Formula, Case, Functional, Remark, Result
amorphous SrTiO3, "reaction Sr-O + H2O → Sr-OH + H-O of one molecule with one Sr-O bond, at one 2.63 Å bond picked for a low transition state, with the attacked Sr bonded to 7 O, and the leaving O to 1 Ti and 3 Sr at angles of 90°, 118° and 145° to the bond", rev-vdW-DF2 on r2SCAN+rVV10 geometries, the same calculation in r2SCAN+rVV10 missed its lab check on reaction energies; a learned potential made the glass; other bonds change too; the search is unsure in glasses with a metal; the attacked bond doesn't fully break, product-state energy with the free molecule plus empty glass as the zero of energy (negative = more stable) -0.94 eV
a-Si3N4 with 4.3 NH2/nm² and 4.3 NH/nm², "reaction N-H* + HfCp(NMe2)3 → N-Hf(C5H5)(NMe2)2* + HNMe2 (HfCp(NMe2)3 = (cyclopentadienyl)tris(dimethylamido)hafnium) at a full inhibitor layer of acetic acid (bound by AcOH + NH2* → C2H3O2* + NH3; 4.3 per nm²), A = 1.16 nm² per cell", r2SCAN+rVV10, not checked against measurements; a spectator ligand has slipped on or left its metal; its edge-sharing tetrahedra may be unusually reactive; one patch of a glass that a learned potential made; the slab has a lower form, reaction energy from the separated reactants to the adsorbed products 1.19 eV
clean Ru(0001), "reaction Ru(EtCp)(NC4H4) → C11H12NRu* + H* (by C-H scission; Ru(EtCp)(NC4H4) = (ethylcyclopentadienyl)(pyrrolyl)ruthenium) at a full inhibitor layer of aniline (bound by aniline → C6H6N* + ½ H2; 1.9 per nm²), A = 1.57 nm² per cell", rev-vdW-DF2//r2SCAN+rVV10, "not checked against measurements; a spectator ligand has slipped on or left its metal; no path to this product was searched; the inhibitors move aside, over an unknown barrier", reaction energy from the separated reactants to the adsorbed products -1.53 eV
surface reaction BI(ads) → B(ads) + I(ads) on Mo(110), -, optB88-vdW//rev-vdW-DF2, not checked against measurements, reaction energy at infinite separation of the adsorbed species -0.96 eV
dissociation of adsorbed AlHI into adsorbed AlI and H on Cu(111), -, r2SCAN+rVV10//rev-vdW-DF2, this method puts whole depositions too far uphill; an adsorbate has partly split, reaction energy at infinite separation of the adsorbed species -0.01 eV
H-terminated Al0.25Ga0.75N(0001)-(2×2) with N adatoms, "reaction Mg(C5H5)2(g) + H* → MgC5H5* + C5H6(g) (exchange with a surface group; the molecule's C atom bonds to the surface group's H atom, and the rest of the molecule stays on the surface) at a surface N adatom, A = 1.04 nm² per surface cell", r2SCAN+rVV10, not checked against measurements; one random arrangement of the alloy, "energy of reaction between isolated reactants and isolated products 0.69 eV; reaction energy from separated reactants to adsorbed products, before desorption 0.00 eV; desorption energy of the gas-phase product 0.69 eV"
(111) surface of iridium carrying 3.9 F per nm² on the terrace, "etch step *IrF4 + *F → IrF5(g) (the Ir is an adatom, and takes F from the terrace), surface area of 1.02 nm² per cell", RPBE//r2SCAN+rVV10, not checked against measurements, "ΔE to the adsorbed final state, prior to desorption 0.19 eV; energy of reaction forming the adsorbed product, lowest-energy structure found 0.21 eV"
otherwise H-covered Si(001)-(2×1) with SB steps (rebonded), "reaction SiH2(g) → SiH2* (addition to dangling bonds; the Si atom bridges the two sites) at the two atoms of the upper terrace's last dimer (bare Si and bare Si), A = 4.73 nm² per surface cell", RPBE//r2SCAN+rVV10, not checked against measurements; a structure isn't fully relaxed, ΔE_rxn from the separated reactants to the product -3.21 eV